Computed values

compound  space group  functional  remark  formation energy [eV per atom]  observed
TiVC  Cmmm  r2SCAN-L  doubtful: it includes the strain energy of another functional's geometry  -0.64  -
Cr2MoFe  R-3m  r2SCAN  doubtful  0.31  -
rubidium hexachlorotellurate  I4/m  SevenNet-l3i5 (machine-learned potential)  -  -1.33  Rb2TeCl6 (Fm-3m): formation enthalpy = -1237 kJ/mol (single crystal, 298 K)
chalcopyrite beryllium silicon nitride  -  LDA  -  -1.57  -
Sn5SiN8  Pm  r2SCAN  -  0.04  -
CsScTe2  R-3m  LDA  doubtful: it includes the strain energy of another functional's geometry  -1.25  -
CdZn3Se3Te  R3m  vdW-DF3-opt2  -  -0.56  -
Ga2B2AsP3  Pm  r2SCAN  -  -0.25  -
Zn3Ga3SbAs2S3  Cm  PBEsol  -  -0.47  -
SrCaBr4  Cmmm  LDA  -  -2.36  -
disodium oxide  P42/mnm  PBEsol+D3(BJ)  -  -1.33  Na2O (Fm-3m): formation enthalpy = -414.22 kJ/mol (298.15 K)
potassium hexafluorobismuthate  P312  PET-MAD-S 1.6 (machine-learned potential)  -  -2.38  -
CaCuSb  P63/mmc  PET-OMat-S (machine-learned potential)  -  -0.66  -
SrHgSn  P63mc  PBEsol  -  -0.64  -
Na2MgGeTe4  I-42m  SCAN  doubtful: it includes the strain energy of another functional's geometry  -0.68  -
Mg2ZnCdPt2O8  Imm2  r2SCAN+D3(BJ)-ATM  -  -1.59  -
KLi2Sb  Pmmn  HSE06  -  -0.65  -
Ti5Ru  Cmmm  r2SCAN  -  -0.28  -
Hf2N2S  P-3m1  HSE06  doubtful: it includes the strain energy of another functional's geometry  -1.94  -
MgAu2Se4  I41/a  PET-OMat-S (machine-learned potential)  -  -0.37  -
YInGa2N4  P3m1  WC  -  -0.72  -
NbTiGe2  P2/m  PET-OMat-S (machine-learned potential)  -  -0.34  -
Hg7Se6Te  R3m  MACE-MPA-0 (machine-learned potential)  -  -0.21  -
BaPtZn2Si  I4mm  r2SCAN  -  -0.55  -
Sr2SnF8  C2/m  MS2  doubtful: it includes the strain energy of another functional's geometry  -3.33  -
CsLi3Cl4  Cmmm  HSE06  -  -1.77  -
Ti4NbCo3  P4/mmm  PBEsol  -  -0.30  -
Ta2GaC  R3m  vdW-DF-cx  doubtful: it includes the strain energy of another functional's geometry  -0.59  -
V4GaGeC2  P-6m2  r2SCAN  -  -0.59  -
ZrRuAl2  F-43m  PET-OMAD-S (machine-learned potential)  -  -0.48  -
BaSrLa4Zn2O10  I422  PBEsol+D3(BJ)  doubtful: it includes the strain energy of another functional's geometry  -2.97  -
Cu3Te2  P-3m1  PBEsol  -  0.05  -